First-principles data

Within r²SCAN+rVV10, an unsupported (011) nanosheet comprising 8 cationic layers of orthorhombic Pca21-Hf0.5Zr0.5O2 (polar c axis, layer-by-layer Hf/Zr ordering, coverage of 4 H2O on each face with 1 H⁺ relocated from the positive to the negative face, both per 37 Å²) (remark: not checked against measurements) is found to have a mean bond length in cation layer 7 (counted from the polarization's positive face) of 2.140 Å and a mean bond length in cation layer 8 (counted from the polarization's positive face) of 2.117 Å.